DFT results

Ta₆NiPt₃ (space group Amm2) by HSE12s => density of states within about 0.2 eV of the Fermi level 0.629 states/eV per atom